bare RuAl (110) substrate, surface Ru atom (bonded to H, 6 Al and 4 Ru, and to As of the adsorbate; 0.1 Å above the adsorbate-free surface's top heavy atom; one of 2 alike) beside reacted AsH3 (split into AsH (on Al and Ru) and 2 × H (on Ru)), 1.00 nm⁻² coverage by PBEsol ΔSCF on r2SCAN+rVV10 geometries (remark: its lab check passed, but had no case like this; other products may be lower) → Ru 3d5/2 binding energy shift relative to the substrate peak 0.31 eV